Computed values

HSE06+D3(BJ) predicts that a 2D sheet of CuAsSe$_2$ in No. 62 (1 layer) has an ionization potential (IP) of 4.90 eV.
r2SCAN+SOC predicts that the (100) surface plane of InGaNSb in No. 31 (7.6 Å film) has an ionization potential (IP) of 4.97 eV.
HSE06 hybrid DFT gives a 2D sheet of TiCo$_2$Se$_3$ in No. 11 (2 layers) an ionization potential (IP) of 5.03 eV.
DFT (PBEsol) gives the (110) surface plane of Pb$_3$Sn$_2$SeTe$_4$ in No. 139 (12.6 Å film) an ionization potential (IP) of 4.16 eV.
DFT-LDA predicts that the (010) surface plane of Si$_5$CGe$_4$ in No. 8 (7.5 Å film) has an ionization potential (IP) of 4.57 eV.
r2SCAN meta-GGA predicts that the (010) surface plane of In$_3$P$_2$As in No. 9 (6.3 Å film) has an ionization potential (IP) of 5.35 eV.
N12-SX gives the (100) surface plane of HgZn$_2$S$_3$ in No. 44 (5.8 Å film) an ionization potential (IP) of 6.36 eV.
DFT (PBEsol) gives the (11$\bar{2}$0) surface plane of Ga$_2$Al$_2$P$_3$As in No. 156 (5.8 Å film) an ionization potential (IP) of 5.61 eV.
r2SCAN meta-GGA predicts that the (010) surface plane of CuAlSeTe in No. 9 (4.1 Å film) has an ionization potential (IP) of 5.96 eV.
HSE06 hybrid DFT predicts that the (100) surface plane of CdHgZnS$_3$ in No. 4 (18.1 Å film) has an ionization potential (IP) of 6.43 eV.
r2SCAN+rVV10 gives the (010) surface plane of Ag$_2$SnSSe$_2$ in No. 36 (10.9 Å film) an ionization potential (IP) of 5.72 eV.
HSE06 hybrid DFT predicts that the (100) surface plane of HgZnSeTe in No. 31 (6.4 Å film) has an ionization potential (IP) of 5.79 eV.
HSE06 hybrid DFT predicts that the (010) surface plane of TlInTiF$_6$ in No. 8 (6.0 Å film) has an ionization potential (IP) of 6.66 eV.
HSE06 hybrid DFT predicts that the (11$\bar{2}$0) surface plane of MgAcReO$_6$ in No. 149 (5.2 Å film) has an ionization potential (IP) of 7.17 eV.
HISS gives a sheet of GeO in Pmn21 (1 layer) an ionization potential (IP) of 6.81 eV.
HSE06 hybrid DFT predicts that a sheet of Ge2Bi2Se5 in P-3m1 (1 layer) has an ionization potential (IP) of 5.86 eV.